Q: What does DFT-r2SCAN give for sodium platinum selenide (Na<sub>2</sub>PtSe<sub>2</sub>) (Cmc2<sub>1</sub>)?
A: The r.m.s. amplitude of vibration of sodium parallel to the a axis at 298 K is 0.161 Å, the rms displacement of Na along the b axis at 298 K is 0.142 Å, the root mean square atomic displacement (Na, ∥ c, 298 K) is 0.166 Å, the r.m.s. amplitude of vibration of platinum parallel to the a axis at 298 K is 0.082 Å, the rms displacement of Pt along the b axis at 298 K is 0.107 Å and the root mean square atomic displacement (Pt, ∥ c, 298 K) is 0.101 Å.

Task: estimate the HSE06+SOC result for p-type conduction in barium bismuth oxide (Ba<sub>3</sub>Bi<sub>2</sub>O<sub>6</sub>) (P-1) (remark: The holes are so heavy that they may hop rather than move in bands, which the calculation assumes).
Answer: thermoelectric power (TEP) at 900 K with doping of 1e+18 per cubic centimetre 738 uV/K, thermoelectric power (TEP) at 900 K with doping of 1e+19 per cubic centimetre 540 uV/K, thermoelectric power (TEP) at 900 K with doping of 1e+20 per cubic centimetre 342 uV/K and thermoelectric power (TEP) at 900 K with doping of 1e+21 per cubic centimetre 146 uV/K